[PBEsol ΔSCF on r2SCAN geometries] diamond-cubic germanium (space group Fd-3m), defect pair of a substitutional bismuth impurity and the fluorine interstitial, at the measured lattice, charge 0, atom: Bi with 4 Ge at 2.68 to 2.80 Å, part of the defect (remark: such values missed their lab check, which had only other elements; one k-point can split like atoms by about 0.3 eV; the frozen core may make Bi's shifts too large): core-level Bi 4f binding-energy shift (relative to Bi on Ge's site at charge +1) = -0.44 eV